DFT results

According to r2SCAN+U, B₂H₂Mn₄O₁₈Si₄Sn (P-1, triclinic) has an elastic constant (C45) of -1.4 GPa, an elastic constant (C46) of 2.1 GPa and an elastic constant (C56) of 0.9 GPa.
At the r²SCAN level, Sr2InTaO6 (C2/m) shows an elastic constant (C46) of 2.0 GPa.
According to r²SCAN, Sr₆Zn₅ (Immm, orthorhombic) has an elastic constant (C44) of 12.9 GPa, an elastic constant (C55) of 17.1 GPa and an elastic constant (C66) of 15.2 GPa.
At the r²SCAN level, La2MgNbO6 (P21/c) shows an elastic constant (C11) of 278 GPa, an elastic constant (C12) of 116 GPa, an elastic constant (C13) of 114 GPa, an elastic constant (C22) of 199 GPa, an elastic constant (C23) of 114 GPa and an elastic constant (C33) of 246 GPa.
According to r²SCAN, Y3Rh4Ga2 (C2/m) has an elastic constant (C11) of 139 GPa, an elastic constant (C12) of 94.3 GPa, an elastic constant (C13) of 87.6 GPa, an elastic constant (C22) of 190 GPa, an elastic constant (C23) of 100 GPa and an elastic constant (C33) of 157 GPa.
At the r²SCAN level, Au₂Ba₂Ca₃ (C2/m, monoclinic) shows an elastic constant (C44) of 13.6 GPa, an elastic constant (C55) of 10.4 GPa, an elastic constant (C66) of 13.2 GPa, an elastic constant (C15) of 2.3 GPa, an elastic constant (C25) of -0.2 GPa and an elastic constant (C35) of 0.3 GPa.
According to r²SCAN, ordered Hf₀.₇₅Zr₂.₂₅O (R32, rhombohedral) has an elastic constant (C11) of 226 GPa, an elastic constant (C12) of 114 GPa, an elastic constant (C13) of 93.0 GPa, an elastic constant (C33) of 254 GPa, an elastic constant (C44) of 85.8 GPa and an elastic constant (C14) of -11.5 GPa.
At the r²SCAN level, Co₂GePY (I4mm, tetragonal) shows an elastic constant (C11) of 268 GPa, an elastic constant (C12) of 63.3 GPa, an elastic constant (C13) of 97.9 GPa, an elastic constant (C33) of 225 GPa, an elastic constant (C44) of 100 GPa and an elastic constant (C66) of 83.8 GPa.